First-principles data

amorphous InGaZnO4 (a-InGaZnO4), O atom (neighbours In at 2.16 Å (which has 4 O), Zn at 2.16 Å (5 O), In at 2.17 Å (5 O), In at 2.37 Å (6 O); 2.69 Å from the defect) at an O vacancy holding one H (charge +1; as H on metal; the missing O was bonded to 3 In and 1 Zn; nearest metals Zn at 1.9 Å, In at 2.0 Å, In at 2.4 Å, In at 2.4 Å and Ga at 3.5 Å) | r2SCAN ΔSCF (remark: not checked against measurements; a learned potential made the glass; without the cell's charged background, about 0.2 eV higher per unit of positive charge) | core-level O 1s binding-energy shift (relative to its element's mean in the defect-free film) 0.17 eV
gallium zinc oxide (amorphous, 1 Ga per 2 Zn), O atom (of a hydroxyl; neighbours Zn at 2.03 Å (which has 4 O), Zn at 2.12 Å (4 O), Zn at 2.13 Å (4 O); H at 0.972 Å; 0.97 Å from the defect) at interstitial H (charge +1; as a hydroxyl; nearest metals Zn at 2.5 Å, Zn at 2.5 Å, Zn at 2.5 Å, Zn at 2.9 Å and Ga at 2.9 Å) | HSE06 ΔSCF on r2SCAN geometries (remark: a learned potential made the glass; without the cell's charged background, about 0.2 eV higher per unit of positive charge) | core-level O 1s binding-energy shift (relative to its element's mean in the defect-free film) 1.70 eV
a-InGaZnO (In:Ga:Zn = 4:2:3), O atom (neighbours Zn at 1.87 Å (which has 4 O), In at 2.06 Å (5 O), In at 2.08 Å (6 O)), defect-free quenched configuration #2 | LAK ΔSCF on r2SCAN geometries (remark: not checked against measurements; a learned potential made the glass) | core-level O 1s binding-energy shift (relative to its element's mean in the defect-free film) -0.51 eV
amorphous HfO2/amorphous InGaZn4O7 heterostructure, O atom (bonded to 3 Zn at 1.92 to 2.22 Å and 1 Hf at 2.17 Å; 3.3 Å from the defect's centre; 1.2 Å into the amorphous InGaZn4O7 from the interface) at an O vacancy with added 2 H (charge +2; 0.1 Å into the amorphous InGaZn4O7 from the interface) in a stack | r2SCAN ΔSCF on HSE06 geometries (remark: atoms' shifts narrowly missed their lab check; one small model of the interface; includes a wider rearrangement of the stack) | core-level O 1s binding-energy shift (relative to the same atom without the defect) 0.33 eV
α-cristobalite SiO2(101) with 4.9 single silanols per nm², O atom (in Cl3H3HfO4Ta; bonded to H and Ta; donating an H bond to O) of the adsorbed product of the step Ta-O-H* + HfCl4 → Ta-O-HfCl3* + HCl (earlier: TaCl5 binds at O-H and loses Cl as HCl, then H2O replaces the grafted group's Cl with OH, releasing HCl (four times)), coverage 0.61 per nm² | PBEsol ΔSCF on r2SCAN+rVV10 geometries (remark: not checked against measurements; the product may have lower forms) | core-level O 1s binding-energy shift (relative to O bonded to 2 H in gaseous H2O) -2.42 eV
c-indium oxide, complex of germanium incorporated on the indium sublattice and silicon incorporated on the indium sublattice, charge +2, on the In site with 6 O at 2.13 to 2.23 Å, atom: O with 1 Si at 1.69 Å and 2 In at 2.32 to 2.47 Å, 1.7 Å from the defect | PBEsol ΔSCF on r2SCAN geometries (remark: such values missed their lab check) | core-level O 1s binding-energy shift (relative to the perfect crystal) 1.02 eV
monoclinic hafnium oxide [P21/c], native oxygen interstitial, charge 0, on the O site with 3 Hf at 2.04 to 2.14 Å, atom: O with 1 O at 1.49 Å and 3 Hf at 2.15 to 2.28 Å, bonded to the defect's own O | r2SCAN ΔSCF (remark: such values missed their lab check) | core-level O 1s binding-energy shift (relative to the same site in the perfect crystal) 2.63 eV | core-level O 1s binding-energy shift (relative to the mean over O's sites in the perfect crystal) 2.38 eV | initial-state part of the O 1s shift (relative to the same site in the perfect crystal) 2.60 eV | final-state (screening) part of the O 1s shift (relative to the same site in the perfect crystal) 0.03 eV
m-phase HfO2(010) film between TiN(001) contacts with 3.7 added oxygen atoms per square nanometer, O atom (bonded to 1 Al at 1.84 Å and 2 Hf at 2.04 to 2.22 Å; bonded to the added Al; 2.0 Å into the monoclinic HfO2(010) from the electrode's outer plane) at Al on Ti's site (in the electrode's outer plane) in a stack | r2SCAN ΔSCF (remark: atoms' shifts narrowly missed their lab check; one small model of the interface; the shift's zero is unsure by a few tenths of an eV) | core-level O 1s binding-energy shift (relative to the mean line 3 to 5.5 Å from the metal in the monoclinic HfO2(010) without the defect) -0.20 eV
clean Ir(111), O atom (in CO; bonded to C) of the adsorbed product of the step CoCp(CO)2 → Co(C5H5)(CO)* + CO*, coverage 0.98 × 10¹⁴ cm⁻² | PBEsol ΔSCF on r2SCAN+rVV10 geometries (remark: not checked against measurements; the product may have lower forms) | core-level O 1s binding-energy shift (relative to O bonded to C in gaseous CoCp(CO)2, after adding the adsorbate-free surface's work function) -3.17 eV
clean Mo(110), O atom (bonded to 3 Mo of the surface) of reacted CO2 (split into O (on Mo) and CO (on Mo)), coverage 0.89 × 10¹⁴ cm⁻² | r2SCAN ΔSCF on r2SCAN+rVV10 geometries (remark: not checked against measurements; other products may be lower) | core-level O 1s binding-energy shift (relative to O bonded to C in gaseous CO2, after adding the adsorbate-free surface's work function) -6.54 eV | initial-state part of the O 1s shift (relative to O bonded to C in gaseous CO2, after adding the adsorbate-free surface's work function) -1.07 eV | final-state (screening) part of the O 1s shift (relative to O bonded to C in gaseous CO2, after adding the adsorbate-free surface's work function) -5.47 eV
amorphous In-Zn oxide (In:Zn = 1:5), O atom (neighbours Zn at 1.97 Å (which has 4 O), Zn at 1.98 Å (4 O), Zn at 2.00 Å (3 O), In at 2.14 Å (5 O); 3.66 Å from the defect) at an O vacancy (charge 0; the missing O was bonded to 1 In and 3 Zn; nearest metals Zn at 1.6 Å, Zn at 1.7 Å, In at 2.2 Å, Zn at 2.6 Å and Zn at 3.1 Å) | HSE06 ΔSCF on r2SCAN geometries (remark: not checked against measurements; a learned potential made the glass) | core-level O 1s binding-energy shift (relative to its element's mean in the defect-free film) 0.55 eV
gallium zinc oxide (amorphous, 1 Ga per 5 Zn), O atom (of a hydroxyl; neighbours Ga at 1.89 Å (which has 4 O), Zn at 1.96 Å (4 O); H at 0.988 Å; 0.99 Å from the defect) at interstitial H (charge +1; as a hydroxyl; nearest metals Ga at 2.3 Å, Zn at 2.6 Å, Ga at 2.7 Å, Zn at 2.9 Å and Zn at 3.1 Å) | LAK ΔSCF on r2SCAN geometries (remark: a learned potential made the glass; without the cell's charged background, about 0.2 eV higher per unit of positive charge) | core-level O 1s binding-energy shift (relative to its element's mean in the defect-free film) 1.20 eV
SiO2/4H-SiC (polar faces, model 4), O atom (bonded to 2 Si at 1.63 to 1.65 Å with an angle of 131°; 3.0 Å from the defect's centre; 0.9 Å into the amorphous SiO2 from the interface at the Si face (0001) of 4H-SiC) at a regular C-C bond with added H (charge -1; 0.5 Å into the 4H-SiC from the interface at the Si face (0001) of 4H-SiC) in a stack | HSE06 ΔSCF (remark: atoms' shifts narrowly missed their lab check; one small model of the interface; the named bond stays whole, and another breaks) | core-level O 1s binding-energy shift (relative to the same atom without the defect) -0.43 eV
α-alumina, complex of a native oxygen interstitial and a native oxygen interstitial, charge 0, atom: O with 4 Al at 1.80 to 2.12 Å and 1 O at 2.19 Å, 2.5 Å from the defect | r2SCAN ΔSCF (remark: such values missed their lab check) | core-level O 1s binding-energy shift (relative to the perfect crystal) -0.59 eV | initial-state part of the O 1s shift (relative to the perfect crystal) -0.56 eV | final-state (screening) part of the O 1s shift (relative to the perfect crystal) -0.03 eV
amorphous In-Ga-Zn oxide (In:Ga:Zn = 2:2:1), O atom (neighbours Ga at 1.87 Å (which has 4 O), Zn at 2.03 Å (4 O), In at 2.26 Å (6 O), In at 2.61 Å (6 O)), defect-free, quenched sample 8 | LAK ΔSCF on r2SCAN geometries (remark: not checked against measurements; a learned potential made the glass) | core-level O 1s binding-energy shift (relative to its element's mean in the defect-free film) -0.37 eV
orthorhombic Hf0.5Zr0.5O2(100) on amorphous Al2O3, O atom (bonded to 3 Al at 1.75 to 1.97 Å; 2.4 Å from the defect's centre; 2.4 Å into the amorphous Al2O3 from the interface) at interstitial H (charge -1; 2.3 Å into the amorphous Al2O3 from the interface) in a stack | HSE06 ΔSCF (remark: atoms' shifts narrowly missed their lab check; one small model of the interface; the alloy is an ordered stand-in; includes a wider rearrangement of the stack; atoms move off their sites) | core-level O 1s binding-energy shift (relative to the same atom without the defect) -0.89 eV
indium gallium oxide (amorphous, 3 In per 1 Ga), O atom (neighbours In at 1.99 Å (which has 4 O), In at 2.05 Å (5 O), In at 2.13 Å (6 O); 2.01 Å from the defect) at an O vacancy (charge +2; the missing O was bonded to 3 In; nearest metals In at 2.2 Å, In at 2.3 Å, In at 2.3 Å, In at 3.6 Å and In at 3.6 Å) | LAK ΔSCF on r2SCAN geometries (remark: not checked against measurements; a learned potential made the glass; without the cell's charged background, about 0.2 eV higher per unit of positive charge) | core-level O 1s binding-energy shift (relative to its element's mean in the defect-free film) 0.19 eV
indium gallium oxide (amorphous, 1 In per 2 Ga), O atom (neighbours Ga at 1.86 Å (which has 4 O), Ga at 1.91 Å (4 O), In at 2.16 Å (5 O)), defect-free quenched configuration #1 | r2SCAN ΔSCF (remark: not checked against measurements; a learned potential made the glass) | core-level O 1s binding-energy shift (relative to its element's mean in the defect-free film) 0.47 eV
a-InGaZnO (In:Ga:Zn = 5:1:3), O atom (of a hydroxyl; neighbours In at 2.21 Å (which has 6 O), In at 2.33 Å (6 O), In at 2.44 Å (5 O); H at 1.005 Å; 1.01 Å from the defect) at interstitial H (charge +1; as a hydroxyl; nearest metals In at 2.5 Å, In at 2.6 Å, In at 2.7 Å, In at 2.7 Å and In at 3.0 Å) | HSE06 ΔSCF on r2SCAN geometries (remark: a learned potential made the glass; without the cell's charged background, about 0.2 eV higher per unit of positive charge) | core-level O 1s binding-energy shift (relative to its element's mean in the defect-free film) 1.60 eV
a-InGaZnO (In:Ga:Zn = 1:1:2), O atom (neighbours Zn at 1.92 Å (which has 4 O), Zn at 2.01 Å (3 O), Zn at 2.07 Å (4 O), Zn at 2.14 Å (4 O); 2.5 Å from the defect) at an O vacancy holding one H (charge +1; as H on metal; the missing O was bonded to 1 In and 3 Zn; nearest metals Zn at 1.8 Å, In at 2.1 Å, Zn at 2.3 Å, Zn at 2.5 Å and Zn at 3.6 Å) | HSE06 ΔSCF on r2SCAN geometries (remark: not checked against measurements; a learned potential made the glass; without the cell's charged background, about 0.2 eV higher per unit of positive charge) | core-level O 1s binding-energy shift (relative to its element's mean in the defect-free film) 0.54 eV
2H-molybdenum disulfide, complex of nitrogen incorporated on the sulfur sublattice and oxygen incorporated on the sulfur sublattice, 2H polytype, at the measured lattice, charge -1, atom: O with 3 Mo at 2.08 Å and 1 N at 2.39 Å, part of the defect | HSE06 ΔSCF on r2SCAN geometries (remark: such values missed their lab check) | core-level O 1s binding-energy shift (relative to O on S's site at charge 0) -0.69 eV
Si(001)-supported HfO2/SiO2 containing La dopants, O atom (bonded to 4 Hf at 2.16 to 2.44 Å; 5.3 Å into the amorphous HfO2 from the SiO2/HfO2 interface nearest the channel's lower face) in a stack | PBEsol ΔSCF on HSE06 geometries (remark: atoms' shifts narrowly missed their lab check; one small model of the interface; includes this model's interface dipole) | core-level O 1s binding-energy shift (relative to the mean line inside the amorphous SiO2 on the channel's upper face) -1.71 eV | initial-state part of the O 1s shift (relative to the mean line inside the amorphous SiO2 on the channel's upper face) -0.27 eV | final-state (screening) part of the O 1s shift (relative to the mean line inside the amorphous SiO2 on the channel's upper face) -1.44 eV
amorphous HfO2/amorphous InGa3Zn2O8 heterostructure, O atom (bonded to 1 Ga at 1.85 Å, 1 Zn at 2.04 Å and 1 In at 2.05 Å; 2.5 Å from the defect's centre; 2.7 Å into the amorphous InGa3Zn2O8 from the interface) at an O vacancy (charge +2; 4.1 Å into the amorphous InGa3Zn2O8 from the interface) in a stack | PBEsol ΔSCF on HSE06 geometries (remark: atoms' shifts narrowly missed their lab check; one small model of the interface; includes a wider rearrangement of the stack; atoms move off their sites) | core-level O 1s binding-energy shift (relative to the mean line inside the amorphous InGa3Zn2O8 without the defect) 0.47 eV | initial-state part of the O 1s shift (relative to the mean line inside the amorphous InGa3Zn2O8 without the defect) 0.63 eV | final-state (screening) part of the O 1s shift (relative to the mean line inside the amorphous InGa3Zn2O8 without the defect) -0.16 eV
β-gallium oxide, antimony incorporated on the gallium sublattice, charge +2, on the Ga site with 6 O at 1.94 to 2.07 Å, atom: O with 2 Ga at 1.89 to 2.03 Å and 1 Sb at 1.97 Å, 2.0 Å from the defect | r2SCAN ΔSCF (remark: such values missed their lab check) | core-level O 1s binding-energy shift (relative to the same site in the perfect crystal) 1.57 eV | core-level O 1s binding-energy shift (relative to the mean over O's sites in the perfect crystal) 1.35 eV | initial-state part of the O 1s shift (relative to the same site in the perfect crystal) 1.67 eV | final-state (screening) part of the O 1s shift (relative to the same site in the perfect crystal) -0.10 eV